## tetragonal TiPt7(100) slab [#139], film thickness 5.8 Å
LDA results
vacuum work function: 5.59 eV

## Y3GaSe2 [Immm], (010) surface, 5.7 Å film
HSE06 results
remark: doubtful
vacuum work function: 3.22 eV

## tetragonal IrPt3(100) slab [#129], film thickness 4.1 Å
r2SCAN results
vacuum work function: 5.21 eV

## tetragonal BaIrRhP2(100) slab [#119], film thickness 5.9 Å
PBEsol results
remark: doubtful: the cells may differ in a second way, such as a distortion that only some of them made, so their differences needn't come from the stated change
vacuum work function: 4.11 eV

## tetragonal SrAu2ZnGa(100) slab [#119], film thickness 6.4 Å
HSE06 results
vacuum work function: 3.42 eV

## Hf3TaSe8, freestanding sheet
HSE06 results
vacuum work function: 4.96 eV

## HfTiCu [P4/nmm], (110) surface, 10.8 Å film
MS0 results
vacuum work function: 3.88 eV

## PdAuIn2 [Fm-3m], (110) surface, 9.4 Å film
r2SCAN results
vacuum work function: 4.40 eV